First-principles data

LDA run on GeBrF3 (space group Cmc21), at 3 GPa finished: electron band mass = 0.43 mₑ
r2SCAN run on YTaO4 (space group Cmc21), +1.5% uniaxial strain along [001] finished: electron band mass = 1.54 mₑ
HSE06+D3 run on PbH3Br (space group Cmc2_1), under 2.5 GPa finished: electron band mass = 0.30 mₑ
HSE06+D3(BJ) run on C8H7BrO2 (space group P-1), (001) biaxial strain, ε = +2% finished: electron band mass = 6.45 mₑ
HSE06 run on tetragonal SrZrO3, under 3 GPa finished: electron band mass = 0.64 mₑ
PBEsol+D3 run on BPH5Br (space group Cmc2_1) finished: electron band mass = 1.52 mₑ
r²SCAN-L run on sodium indium bismuth hydride (NaInBiH) (space group P6_3mc) finished: electron band mass = 0.03 mₑ
PBEsol run on ordered AlP0.125As0.375Sb0.5 (space group C2), uniaxial strain ∥ [010]: +1.5% finished: electron band mass = 0.33 mₑ
r2SCAN run on calcium tin sulfide (CaSn2S3) (space group P-3m1) finished: electron band mass = 0.24 mₑ
r2SCAN run on ordered Cs0.25K0.75Cl2F (space group I4/mmm) finished: electron band mass = 0.57 mₑ
GLLB-SC run on AlGaTe2 (space group Cm), +1.5% biaxial strain in the (001) plane (remark: doubtful) finished: electron band mass = 0.31 mₑ
r2SCAN run on sodium manganese bismuth oxide (Na3Mn2BiO6) (space group C2), (001) biaxial strain, ε = +0.75% finished: electron band mass = 1.80 mₑ
r2SCAN run on KGaPbS4 (space group I-4), on the lattice of KGaSnS4 (remark: doubtful) finished: electron band mass = 0.78 mₑ
r²SCAN+D3(BJ) run on C34H54S2 (space group P-1) (remark: doubtful: the cell isn't fully relaxed) finished: electron band mass = 4.25 mₑ
revTPSS run on FePTe (space group P2_1/c) finished: electron band mass = 1.19 mₑ
HSE06 run on CdBe2HgSe4 (space group I-42m) finished: electron band mass = 0.16 mₑ
PBEsol run on beryllium oxide (BeO) (space group P4_2/mnm), (100) biaxial strain, ε = +2% finished: electron band mass = 0.56 mₑ
rev-vdW-DF2 run on tin platinum selenide (SnPt2Se6) (space group C2/m) (remark: doubtful: the gap is so narrow that the bands may be inverted) finished: electron band mass = 0.38 mₑ
HSE06 run on ZnGa2SSe3 (space group P1) finished: electron band mass = 0.18 mₑ
PBEsol run on Zn5HgSe3Te3 (space group P3m1), under 1 GPa finished: electron band mass = 0.06 mₑ
PBEsol run on Li2AgF3 (space group P-3m1), at 3 GPa finished: electron band mass = 1.07 mₑ
rVV10 run on C20H16Br2 (space group P-1), at 4.5 GPa finished: electron band mass = 1.17 mₑ
HSE06+D3 run on SeO2Cl2 (space group Fdd2), at 2 GPa finished: electron band mass = 0.67 mₑ
PBEsol run on rock-salt NaCl (space group Fm-3m), +1.5% biaxial strain in the (110) plane finished: electron band mass = 0.39 mₑ
r2SCAN run on Ba2In2O5 (space group Ima2), +1% biaxial strain in the (001) plane, other dimensions held finished: electron band mass = 0.26 mₑ
rVV10 run on InAlTeSe2 (space group Cm), same cell size and shape as InAlTeS2 finished: electron band mass = 0.11 mₑ
r2SCAN run on Ca3GeO5 (space group P-43m) finished: electron band mass = 0.43 mₑ
TM run on SnH7N3O3 (space group P2_1/c) finished: electron band mass = 4.32 mₑ
PBEsol run on potassium manganese fluoride (K2MnF4) (space group Fmmm) finished: electron band mass = 0.54 mₑ
r2SCAN run on strontium scandium oxide (SrSc2O4) (space group C2/m) finished: electron band mass = 1.86 mₑ
r²SCAN+D3(BJ) run on scandium sulfide (Sc2S3) (space group Fddd), (001) biaxial strain, ε = +2.4% (remark: doubtful) finished: electron band mass = 0.50 mₑ
r²SCAN+D3(BJ) run on HfH2S2 (space group C2/m) (remark: doubtful) finished: electron band mass = 0.60 mₑ